{"compound": "NaMnSi2O6 clinopyroxene", "method": "r2SCAN", "ΔHf [eV/atom]": -2.7}
{"compound": "Cu2 K4 Sb3 Te8", "space_group": "No. 12", "system": "ISPIN = 1", "method": "r2SCAN", "mean atomic volume [Å3/atom]": 33}
{"compound": "Mn3SiN4", "space_group": "I-42m", "method": "r2SCAN, by a search for non-collinear orders", "net moment μ_net with unconstrained spin directions [μB per formula unit]": 3.00}
{"compound": "As2 Cs1 Fe1 Na2", "space_group": "No. 12", "method": "r2SCAN", "largest atomic magnetic moment [μB]": 3.32, "magnetization [T]": 0.00, "magnetic energy difference ΔE = E_other − EFM (lowest-energy other order) [meV per magnetic atom]": -347}
{"compound": "Al2 Au2 In1", "space_group": "No. 194", "method": "r2SCAN", "ΔHf [eV/atom]": -0.4}
{"compound": "H3 La2 P1", "space_group": "No. 164", "method": "r2SCANh", "magnetic moment [Bohr magnetons per atom]": 0.0}
{"compound": "Br6 O1 Si2", "space_group": "No. 102", "method": "HSE06", "calculated smallest valence-to-conduction band separation at the same k-point [eV]": 5.66}
{"compound": "Cu1 Li1 Nb2 S4", "space_group": "No. 51", "method": "r2SCAN+rVV10", "magnetic moment [Bohr magnetons per atom]": 0.0}
{"compound": "As1 Hg1 Si7 Tl1", "space_group": "No. 160", "method": "r2SCAN+rVV10", "calculated energy gap [eV]": 0.3}
{"compound": "CdSeO3·H2O", "space_group": "No. 40", "method": "r2SCAN+D4", "magnetic moment [Bohr magnetons per atom]": 0.0}
{"compound": "VMo2P3", "space_group": "P63/mmc", "method": "r2SCAN", "bulk modulus [GPa]": 212}
{"compound": "B2 Nb3 Ni7", "space_group": "No. 166", "method": "r2SCAN", "volumetric mass density [g/cm3]": 8.61, "energy above the convex hull of competing phases [meV atom⁻¹]": 130, "E_coh [eV/atom]": 5.64, "DOS at EF [per eV per atom]": 0.71}
{"compound": "LiSiBO4", "space_group": "I-4", "method": "r2SCAN", "volumetric mass density [g/cm3]": 2.77, "energy above the convex hull of competing phases [meV atom⁻¹]": -8, "E_coh [eV/atom]": 6.17}
{"compound": "HfCuSi2", "space_group": "P4/nmm", "method": "r2SCAN", "volumetric mass density [g/cm3]": 8.22, "energy above the convex hull of competing phases [meV atom⁻¹]": 7, "E_coh [eV/atom]": 5.37, "DOS at EF [per eV per atom]": 0.34}
{"compound": "Cr1 F1 O3 Ti1", "space_group": "No. 9", "method": "PBE", "ΔHf [eV/atom]": -2.6}
{"compound": "B1 Fe6 Ge2", "space_group": "No. 189", "method": "r2SCAN", "volumetric mass density [g/cm3]": 7.97, "energy above the convex hull of competing phases [meV atom⁻¹]": 22, "E_coh [eV/atom]": 4.76, "DOS at EF [per eV per atom]": 0.51}